Crystal, Space group, Theory, Result
Sr₅Ir₂Ga₅, C2/m, r2SCAN, interband imaginary permittivity ε″ at 0.5 eV 83; interband imaginary permittivity ε″ at 0.75 eV 43; interband imaginary permittivity ε″ at 1 eV 24; interband imaginary permittivity ε″ at 1.25 eV 20; interband imaginary permittivity ε″ at 1.5 eV 17; interband imaginary permittivity ε″ at 2 eV 10
Sr₂Ni₃CuAs₄, P4̄m2, r2SCAN, interband imaginary permittivity ε″ at 3 eV 8.1; interband imaginary permittivity ε″ at 5 eV 8.0
YSeS, P2₁/c, r2SCAN, interband imaginary permittivity ε″ at 3 eV 4.5; interband imaginary permittivity ε″ at 5 eV 11
Sc6PtZn5, Cmmm, r2SCAN, interband imaginary permittivity ε″ at 3 eV 9.9; interband imaginary permittivity ε″ at 5 eV 8.0
Ba₄ZnIn, P4/mmm, r²SCAN+rVV10, interband imaginary permittivity ε″ at 3 eV 5.1; interband imaginary permittivity ε″ at 5 eV 2.8
Ni6ZnAl, P-6m2, r2SCAN, interband imaginary permittivity ε″ at 3 eV 9.6; interband imaginary permittivity ε″ at 5 eV 7.9
Zr₃NiAl₂N, Fd3̄m, r2SCAN, interband imaginary permittivity ε″ at 0.5 eV 45; interband imaginary permittivity ε″ at 0.75 eV 54; interband imaginary permittivity ε″ at 1 eV 45; interband imaginary permittivity ε″ at 1.25 eV 33; interband imaginary permittivity ε″ at 1.5 eV 25; interband imaginary permittivity ε″ at 2 eV 20
LaY₄Sb₅, Immm, r²SCAN+rVV10, interband imaginary permittivity ε″ at 3 eV 11; interband imaginary permittivity ε″ at 5 eV 10
Ba₂PtSn₃, Fmmm, r2SCAN, interband imaginary permittivity ε″ at 0.5 eV 28; interband imaginary permittivity ε″ at 0.75 eV 19; interband imaginary permittivity ε″ at 1 eV 22; interband imaginary permittivity ε″ at 1.25 eV 19; interband imaginary permittivity ε″ at 1.5 eV 15; interband imaginary permittivity ε″ at 2 eV 11
CaCd₂In, Cmcm, r2SCAN, interband imaginary permittivity ε″ at 3 eV 11; interband imaginary permittivity ε″ at 5 eV 4.0
Zr₈Ge₂C₃N₃, P3̄m1, r2SCAN, interband imaginary permittivity ε″ at 0.5 eV 79; interband imaginary permittivity ε″ at 0.75 eV 43; interband imaginary permittivity ε″ at 1 eV 36; interband imaginary permittivity ε″ at 1.25 eV 32; interband imaginary permittivity ε″ at 1.5 eV 25; interband imaginary permittivity ε″ at 2 eV 21
V₆Mo₅Ge, Immm, r2SCAN, interband imaginary permittivity ε″ at 0.5 eV 98; interband imaginary permittivity ε″ at 0.75 eV 83; interband imaginary permittivity ε″ at 1 eV 63; interband imaginary permittivity ε″ at 1.25 eV 52; interband imaginary permittivity ε″ at 1.5 eV 44; interband imaginary permittivity ε″ at 2 eV 30